{"compound": "methylated amorphous SiO₂ as a model for SiOCH, with 2.8 Si–CH₃ nm⁻² and 1.4 OH nm⁻²", "system": "reaction O-[C3H9Si]* + Ru(EtCp)2 → O-Ru(EtCp)* + [C3H9Si]EtCp (Ru(EtCp)2 = bis(ethylcyclopentadienyl)ruthenium) at a full inhibitor layer of hexamethyldisilazane (bound by SiMe3(NHSiMe3) + H* → SiC3H9* + SiC3H11N; 0.7 per nm²), 1.45 nm² cell", "method": "r²SCAN+rVV10", "remark": "not checked against measurements; from a constrained structure, not a true saddle; one patch of a glass that a learned potential made; the slab may have a lower form", "transition-state energy (relative to the separated reactants) [eV]": 3.63, "activation barrier (from the adsorbed state) [eV]": 4.35}
{"compound": "NH₂/NH-terminated amorphous Si₃N₄ (4.3 NH₂/nm², 4.3 NH/nm²)", "system": "reaction [C4H8O]* + Mo(PhEt)2 → [C4H8O]Mo(PhEt)* + PhEt (Mo(PhEt)2 = bis(ethylbenzene)molybdenum) at a full inhibitor layer of butanal (bound by butanal → C4H8O*; 0.9 per nm²), 1.16 nm² cell", "method": "ωB97M-V//r²SCAN+rVV10", "remark": "not checked against measurements; from a constrained structure, not a true saddle; its edge-sharing tetrahedra may be unusually reactive; one patch of a glass that a learned potential made; the slab has a lower form", "transition-state energy (relative to the separated reactants) [eV]": 1.12}